| compound | symmetry | system | theory | remark | result |
|---|---|---|---|---|---|
| GaAs | F-43m | 1/2[1-10](111) slip, shuffle-set slip, in-plane biaxial strain of +2% (positive = tensile) | PBEsol on r2SCAN geometries | not checked against measurements | γ_usf with in-plane atomic positions held fixed and relaxation along the plane normal 1179 mJ/m² |
| [HfCl3(OH)2(H2O)]- (solvent: water) | - | S = 0 state in an octahedral environment | B3LYP-D4/C-PCM with no outer waters | - | largest harmonic vibrational wave number ν̃ 3853 1/cm |
| polar orthorhombic (Pca21) HfO2 | - | (011) film at +3% biaxial strain, single domain, axis 1 the long one and 3 along the polarization as counted from fluorite | r2SCAN+rVV10 | not checked against measurements | stiffness coefficient C44 91 GPa; stiffness coefficient C55 59 GPa; stiffness coefficient C66 114 GPa |
| amorphous SiO2 with 4.1 OH/nm² | - | reaction O-H* + MoOCl4 → O-MoOCl3* + HCl, 1.45 nm² periodic slab, gas held at 10 Pa | transition-state theory on HSE06-D3(BJ)//r2SCAN+rVV10 | r2SCAN+rVV10 missed its lab check on sticking probabilities; one patch of a glass that a learned potential made; the slab has a lower form | log10 of the site-normalised net rate (s⁻¹) at 150 °C, parallel reactions not considered 3.7; log10 of the site-normalised net rate (s⁻¹) at 250 °C, parallel reactions not considered 3.0; log10 of the site-normalised net rate (s⁻¹) at 350 °C, parallel reactions not considered 2.4; log10 of the site-normalised net rate (s⁻¹) at 450 °C, parallel reactions not considered 2.0 |
| Si(110) surface with its remaining dangling bonds terminated by H | - | reaction SiCl4(g) → SiCl3* + Cl* (dissociative adsorption) at two top atoms that surface each other across a trough (bare Si and bare Si), surface supercell of 1.25 nm² | r2SCAN+rVV10 | this method missed its lab check on barriers | activation barrier relative to the adsorbed state 0.66 eV; energy of the transition state above the separated reactants 0.34 eV; reverse barrier 2.55 eV; overall energy barrier (largest rise from any state to a later one) 0.66 eV |
| elementary step MoO2(C2H5)Br* + * → MoO2Br* + C2H5* on Mo(110) | - | - | r2SCAN+rVV10//rev-vdW-DF2 | this method puts whole depositions too far uphill | ΔEr (each adsorbed species calculated separately) -0.24 eV |
| a Si dangling bond (backed by two O and one Ge) with added H near the interface of SiO2 on Ge(001) | - | 1.1 Å into the amorphous SiO2 from interface 2 | HISS | one site in one model; shallow levels aren't counted; a lower structure may be missing | single stable charge state over the full range of EF in the Ge gap 0.00 e |
| bare (0001)-oriented cobalt surface | - | surface Co atom (bonded to H and 9 Co; level with the adsorbate-free surface's top heavy atom; one of 2 alike) beside reacted RuCp2 (split into C10H9Ru (on Co) and H (on Co)), adsorbed at a surface density of 1.19 × 10¹⁴ per cm² | PBEsol ΔSCF on r2SCAN+rVV10 geometries | its lab check passed, but had no case like this; other products may be lower; about the mean of a spin-split line | Co 2p3/2 core-level shift with respect to the substrate line -0.18 eV |